Computed values

At the RPBE+D3 level, InSbCl3I3 (P3) shows an effective mass of electrons of 0.78 m0. According to PBE, HfVN2 (P4/mmm) (-2.4% uniaxial strain parallel to [100]) (remark: not the ground state) has a magnetization M of 0.36 μB/atom. According to PBE, Ni2RhAl3 (P4/mmm) (fixed Ir2RhAl3 cell) has a mean density of states in a window of roughly ±0.2 eV centred on EF of 0.438 states/eV per atom, an intraband plasma frequency ωp (isotropic average) of 5.464 eV, an unscreened plasma energy in the basal plane of 5.486 eV, an ωp ∥ c of 5.421 eV, a (ρλ)_avg over directions of 10.49 10⁻¹⁶ Ω m² and an in-plane ρλ product of 10.50 10⁻¹⁶ Ω m². At the SevenNet-0 (machine-learned potential) level, InAl3As3Sb (Ima2) shows a B0 of 55 GPa. According to r2SCAN, CuO (P42/mmc) ((001) plane strained biaxially by -0.8%) has a mean density of states in a window of roughly ±0.2 eV centred on EF of 0.543 states/eV per atom, a mean magnitude of the group velocity on the Fermi surface of 3.055 10⁵ m/s, an E_strain of 1.027 meV atom⁻¹ and a mean in-plane stress σ∥ (positive = tensile) of -1.621 GPa. At the rigid-ion Morse (force field) level, ordered Sn0.75Si0.25O2 (Immm) shows a B0 of 226 GPa. According to PBE0, BaTiO3 (Amm2) (-1.6% biaxial strain in the (001) plane) has a computed minimum direct band gap of 4.579 eV. As measured, unstrained BaTiO3 (tetragonal, P4mm) has a smallest direct gap of 3.13 eV (single crystal, 298 K, from k^2 extrapolation, optical absorption edge). According to LDA, VPtS4 (P2/m) (under an applied pressure of 0.5 GPa) has a computed bandgap of 0.00 eV. At the PBEsol level, ZrWTi2C4 (R-3m) (+3% biaxial strain in the (0001) plane) shows a mean density of states in a window of roughly ±0.2 eV centred on EF of 0.332 states/eV per atom, an E_strain of 32.12 meV atom⁻¹ and a mean in-plane stress σ∥ (positive = tensile) of 15.51 GPa. According to LDA, W3MoS6Se2 (Imm2) (+2% biaxial strain in the (010) plane) has a hole conductivity effective mass (directional harmonic mean) of 0.644 m0, an E_strain of 12.59 meV atom⁻¹ and a mean in-plane stress σ∥ (positive = tensile) of 5.528 GPa. At the r²SCAN+rVV10 level, HfZr (Cmmm) shows a computed bandgap of 0.00 eV. At the PET-OMat-S (machine-learned potential) level, Ta2NbC3 (P-6) shows a c44 of 122.4 GPa, a polycrystalline Poisson's ratio ν (Hill average) of 0.293, an isotropic aggregate VP of 6.110 km s⁻¹, a speed of sound (shear waves, polycrystal) of 3.305 km s⁻¹ and an elastic-constant Debye temperature TD of 475.5 K.